Calculated properties

Calculations on AgCu₂PS₄ (Pmn2₁) with B1WC yield a calculated max. energy gap near EF of 2.317 eV and a calculated electronic gap between occupied and empty levels of 2.317 eV.
Calculations on B_Ga in Sc₂GaAlN₄ (Pm) (site fraction 1/4) with DD-RSH-CAM yield a calculated max. energy gap near EF of 4.105 eV and a calculated electronic gap between occupied and empty levels of 4.105 eV.